Simulation summary

Compound & System & Functional & Remark & C_Q (e²qQ/h) of ⁷¹Ga [MHz] \\
\hline
a-InGaZnO4 (low density, 4.75 g/cc) & Ga atom (bonded to 4 O; 3.24 Å from the defect) at an O vacancy (charge 0; the missing O was bonded to 3 In; nearest metals In at 1.8 Å, In at 1.9 Å, In at 2.3 Å, Ga at 3.2 Å and Zn at 3.6 Å) & HSE06 on r²SCAN geometries & such values missed their lab check; a learned potential made the glass & 19.3 \\